When SrPdF4 in I4/mcm is calculated with r²SCAN+rVV10, the crystal elongation from the Wulff construction is 1.27, the equilibrium crystal shape (ECS) flatness is 1, the relative area of the most exposed facet family in the Wulff construction is 41 %, the area-averaged γ of the equilibrium crystal shape (ECS) is 0.73 J/m2, the formation energy at a particle size of 5 nm is -2.771 eV atom⁻¹ and the sphericity of the Wulff shape is 0.93.
When corundum-type Ga2O3 is calculated with r2SCAN (remark: with most of the surface rearranged), the crystal elongation from the Wulff construction is 1, the equilibrium crystal shape (ECS) flatness is 1.15, the area-averaged γ of the equilibrium crystal shape (ECS) is 1.43 J/m2, the formation energy at a particle size of 5 nm is -1.959 eV atom⁻¹ and the sphericity of the Wulff shape is 0.94.
When double perovskite LiLa2SbO6 is calculated with r2SCAN, the crystal elongation from the Wulff construction is 1.05, the equilibrium crystal shape (ECS) flatness is 1.07, the relative area of the most exposed facet family in the Wulff construction is 47 %, the area-averaged γ of the equilibrium crystal shape (ECS) is 1.042 J/m2, the formation energy at a particle size of 5 nm is -2.753 eV atom⁻¹ and the sphericity of the Wulff shape is 0.89.
When NbIr in Pmma is calculated with r2SCAN, the crystal elongation from the Wulff construction is 1.05, the equilibrium crystal shape (ECS) flatness is 1.01, the relative area of the most exposed facet family in the Wulff construction is 17.9 %, the area-averaged γ of the equilibrium crystal shape (ECS) is 2.51 J/m2, the formation energy at a particle size of 5 nm is -0.270 eV atom⁻¹ and the sphericity of the Wulff shape is 0.95.